First-principles data

r2SCAN + Landauer transport gives S at the Σ3 CSL twist boundary on the (110) plane of bcc Mo (substituting for Mo, 4.75 solute atoms per nm²) (remark: this method missed its lab check on pure metals' clean boundaries; the solute changed the boundary's structure; may not be converged) an additional specific resistance due to the solute of 0.24 fΩ m², a RA product of 1.00 fΩ m², a mean electron reflectivity of 53.7 % and a ballistic Landauer conductance per unit area of 0.5366 ×10¹⁵ S/m².